Within DFT-r2SCAN, ZnPd5Zr [P4/mmm] is found to have an abs. cross section per particle volume (small sphere in water, 400–700 nm) of 8.1 μm²/μm³ and an abs. cross section per particle volume (small sphere in water, 700–1350 nm) of 5.5 μm²/μm³. Within DFT-r2SCAN, Pt7Ti [I4/mmm] is found to have an abs. cross section per particle volume (small sphere in water, 400–700 nm) of 10 μm²/μm³ and an abs. cross section per particle volume (small sphere in water, 700–1350 nm) of 2.5 μm²/μm³. Zn13Na [Fm-3c] was studied in DFT-r2SCAN, where its abs. cross section per particle volume (small sphere in water, 400–700 nm) equals 7.5 μm²/μm³ and its abs. cross section per particle volume (small sphere in water, 700–1350 nm) equals 2.0 μm²/μm³. Within DFT-r2SCAN, ordered Ba0.5Sr0.5Al2 [F-43m] is found to have an abs. cross section per particle volume (small sphere in water, 400–700 nm) of 17 μm²/μm³ and an abs. cross section per particle volume (small sphere in water, 700–1350 nm) of 4.9 μm²/μm³.